Simulation summary

AgAl (space group P2/m)
functional: DFT-r2SCAN
lattice constant a: 4.741 Å
lattice constant b: 2.884 Å
lattice constant c: 7.204 Å
density: 6.823 g/cm³
mean distance to the nearest neighbour: 2.760 Å
β of the conventional cell: 91.27 °

TiCo7 (space group Fm-3m)
functional: BLYP
remark: doubtful
density of states within about 0.2 eV of the Fermi level: 1.278 states/eV per atom
spin polarisation near the Fermi level: -57.01 %
largest spin moment on one atom: 1.707 μB